Cd-MOF-74 with Mg substituted at 3 of the six metal sites and F on the linker rings | r2SCAN-D4 | energy released on binding PH3 79.4 kJ mol⁻¹ | energy released on binding CO2 53.4 kJ mol⁻¹ | D_f 10 Å